First-principles data

Task: estimate the DFT (r2SCAN) result for C15 YRh₂(110).
Answer: E_surf 1.94 J/m^2

Task: estimate the r2SCAN+rVV10 result for the (010) surface of KSbSe2 in P-1.
Answer: ionization potential (IP) 4.58 eV

Task: estimate the DFT (r2SCAN) result for Zn2TeO5 in P21.
Answer: bulk modulus B_0 112 GPa

Q: What does Boltzmann equation in r2SCAN+rVV10 give for TaBr₄Cl in P-1 (remark: relaxed again to an a axis 12% shorter than its try's)?
A: The fraction of the phonon thermal conductivity carried by interband tunneling at room temperature (r2SCAN BTE) is 17.83 % and the mean relative phonon linewidth at room temperature (BTE, r2SCAN) is 4.12 %.

Task: estimate the DFT (r2SCAN) result for Y₃ZrPd₁₂(112) in P4/mmm.
Answer: vacuum work function 4.01 eV

Task: estimate the DFT (r2SCAN) result for Na₈Si₇O₁₈ in R-3c.
Answer: average volume per atom 11.1 Å3/atom

Task: estimate the DFT (r2SCAN) result for V₂OF₅ in P1.
Answer: formation enthalpy -3.18 eV atom⁻¹

Q: What does DFT (r2SCAN) give for MoPt2-type VPt₂?
A: The density is 16.78 g/cc, the formation energy with respect to competing phases is -40 meV per atom, the atomization energy per atom is 5.96 eV atom⁻¹ and the density of states at the Fermi level is 0.55 per eV per atom.

Q: What does r2SCAN+rVV10 give for CsNa₂AsO₄ in I-42m?
A: The maximum directional lattice thermal conductivity at room temperature from the Boltzmann transport equation with r2SCAN is 1.83 W/m·K.

Task: estimate the DFT (r2SCAN) result for Bi2ZnB2O7 in Pba2.
Answer: maximum electromechanical coupling coefficient k_t² 1.6 %, highest longitudinal piezoelectric charge constant 4.6 pC/N, piezoelectric coefficient e_33 along the direction of its maximum 0.63 C/m², largest thin-film transverse piezoelectric coefficient e31,f 0.43 C/m², maximum longitudinal piezoelectric voltage coefficient 32.6 mV m/N and (e31,f²/ε)_max 1.5 GPa

Q: What does DFT (r2SCAN) give for CaAs2P in P-1 (remark: without scattering by electrons)?
A: The κ_lat along the a axis at room temperature from the phonon Boltzmann equation in r2SCAN is 2.60 W/m·K, the lattice thermal cond. κ_latt ∥ b (T = 300 K, r2SCAN, Boltzmann eq.) is 3.18 W/m·K, the lattice thermal conductivity along the c axis at room temperature (BTE, r2SCAN) is 4.33 W/m·K, the isotropic average of the lattice thermal conductivity tensor at room temperature without isotopic disorder (phonon Boltzmann equation, r2SCAN meta-GGA) is 3.29 W/m·K and the maximum directional lattice thermal conductivity at room temperature from the Boltzmann transport equation with r2SCAN is 4.38 W/m·K.

Q: What does PBEsol, with HSE06's band energies give for Na₃SbO₄ (sodium orthoantimonate) in P2/c?
A: The share of electron resistivity from LA and TA phonon scattering (nearest 5%) is 0.00 %, the electron momentum relaxation time is 15 fs, the μ_e (best axis, full e–ph matrix elements) is 73 cm²/Vs, the magnitude of the thermoelectric power α for electron doping of 10¹⁸ cm⁻³ within that model is 340 μV K⁻¹, the HSE06 electron DOS effective mass is 0.40 m₀ and the electron mobility weighted by the density-of-states effective mass to the power 3/2 is 16 cm²/Vs.

Q: What does AMSET (on r2SCAN's bands) give for YMoB₄ in Pbam?
A: The electron mobility in the photodiode is 364.2 cm²/Vs and the μ_p in the photodiode is 471.9 cm²/Vs.

Q: What does r2SCAN+rVV10 give for P₄O₇S(001) in P-1?
A: The E_surf is 0.16 J/m^2.

Q: What does G0W0 with spin-orbit coupling give for Sr3Ta2O8 in I41/a?
A: The calculated band gap is 6.41 eV.

Task: estimate the hybrid DFT (HSE06) result for scheelite calcium tungstate.
Answer: total magnetic moment per atom 0.00 Bohr magnetons per atom